Calculated properties

compound & system & method & result \\
\hline
reactant complex of the gas-phase abstraction Rh(EtCp)(CO)2 + H → Rh(cyclo[C(CH2CH2)CHCHCHCH])(CO)2 + H2 & 2S+1 = 2 & ωB97X-D3(BJ) & C–H distance (bond broken in the reaction) 1.10 Å; C–H Mayer BO (bond cleaved in the reaction) 0.97; interatomic distance for the H-H bond made in the reaction 2.78 Å; H–H Mayer bond order (bond formed in the reaction) 0.00 \\
product complex of the gas-phase abstraction Ir(acac)(CO)2 + O → Ir(CH3C(O)CHC(CH2)O)(CO)2 + OH & triplet; acac: acetylacetonate & ωB97X-D3(BJ) & C–H distance (bond broken in the reaction) 5.02 Å; C–H Mayer BO (bond cleaved in the reaction) 0.00; d(O–H) for the bond formed by the reaction 0.96 Å; MBO(O–H) for the bond formed during the reaction 0.98 \\
transition state of the gas-phase abstraction Cu(Me-amd) + OH → Cu(CH3NC(CH2)NCH3) + H2O & doublet path; Me-amd: N,N'-dimethylacetamidinate & ωB97X-D3(BJ) & breaking C–H bond length 1.54 Å; Mayer bond order (MBO) of the C–H bond being broken 0.46; O-H distance (forming bond) 1.19 Å; Mayer bond order of the incipient O···H bond 0.52 \\
Cu(iPr-amd) + NH$_2$ → Cu(CH$_3$CH(CH$_2$)NC(CH$_3$)NCH(CH$_3$)CH$_3$) + NH$_3$ in the gas phase & iPr-amd: N,N'-diisopropylacetamidinate & ωB97X-D3(BJ) & reacting C-H bond length in reactant 1 1.10 Å; C–H Mayer bond order in the first reactant (reacting bond) 0.97; Hirshfeld atomic charge on copper in reactant 1 0.36 e; q(C) at the reaction center of reactant 1 (Hirshfeld) -0.13 e \\
Zn(CH$_2$)(CH$_3$) + HCl abstraction channel of the gas-phase Cl + Zn(CH$_3$)$_2$ reaction & - & ωB97X-D3(BJ) & reacting C-H bond length in reactant 1 1.10 Å; C–H Mayer bond order in the first reactant (reacting bond) 0.96; Hirshfeld atomic charge on zinc in reactant 1 0.48 e; q(C) at the reaction center of reactant 1 (Hirshfeld) -0.32 e \\
the gas-phase abstraction SiCl(CH3)3 + Br → SiCl(CH2)(CH3)2 + HBr & - & ωB97X-D3(BJ) & reacting C-H bond length in reactant 1 1.10 Å; C–H Mayer bond order in the first reactant (reacting bond) 0.93; q(C) at the reaction center of reactant 1 (Hirshfeld) -0.24 e \\
the gas-phase abstraction MoH2(EtCp)2 + CH3 → MoH2(cyclo[C(CH2CH2)CHCHCHCH])(EtCp) + CH4 & - & ωB97X-D3(BJ) & reacting C-H bond length in reactant 1 1.10 Å; C–H Mayer bond order in the first reactant (reacting bond) 0.97; Hirshfeld atomic charge on molybdenum in reactant 1 0.35 e; q(C) at the reaction center of reactant 1 (Hirshfeld) -0.12 e \\